Ce-substituted α-Ga₂O₃ (R-3c) ([Ce] = 2.6×10²¹ cm⁻³, 6.25% of Ga sites), periodic array of neutral dopants, at the undoped r2SCAN lattice, no spin-orbit coupling
functional: DFT-r2SCAN
remark: not checked against measurements; dopant states pin the Fermi level, so the carrier count is an estimate
calculated average position of the spin-majority impurity-derived gap band with respect to the valence band top: 0.23 eV
calculated in-gap impurity band minimum above the VBM (majority spin): 0.05 eV
calculated in-gap IB maximum, E_max − Ev (majority spin): 0.34 eV
occupied fraction of the impurity-derived majority-spin gap states: 100 %
Ce contribution to the majority-spin impurity band in the band gap: 7 %
total projected weight on Ce's neighbors of the in-gap impurity states in the majority spin channel: 45 %

Mg-substituted SiGe (F-43m, 1.56% Mg occupancy on the Si site, 3.7×10²⁰ cm⁻³), ordered alloy, periodic array of neutral dopants, at the undoped r2SCAN lattice, no spin-orbit coupling
functional: DFT-r2SCAN
remark: not checked against measurements; its carriers are neither clearly free nor bound; the valence band edge is ill-defined
calculated average position of the spin-majority impurity-derived gap band with respect to the valence band top: 0.06 eV
calculated in-gap impurity band minimum above the VBM (majority spin): -0.03 eV
calculated in-gap IB maximum, E_max − Ev (majority spin): 0.20 eV
occupied fraction of the impurity-derived majority-spin gap states: 38 %
Mg contribution to the majority-spin impurity band in the band gap: 3 %
total projected weight on Mg's neighbors of the in-gap impurity states in the majority spin channel: 28 %

Cd-doped Si (Fd-3m, 7.7×10²⁰ cm⁻³, 1.56 at.% substitutional Cd), periodic array of neutral dopants, at the undoped r2SCAN lattice, no spin-orbit coupling
functional: TASK on r²SCAN geometries
remark: not checked against measurements; its carriers are neither clearly free nor bound; the valence band edge is ill-defined
calculated average position of the spin-majority impurity-derived gap band with respect to the valence band top: 0.10 eV
calculated in-gap impurity band minimum above the VBM (majority spin): -0.09 eV
calculated in-gap IB maximum, E_max − Ev (majority spin): 0.34 eV
occupied fraction of the impurity-derived majority-spin gap states: 75 %
Cd contribution to the majority-spin impurity band in the band gap: 15 %
total projected weight on Cd's neighbors of the in-gap impurity states in the majority spin channel: 24 %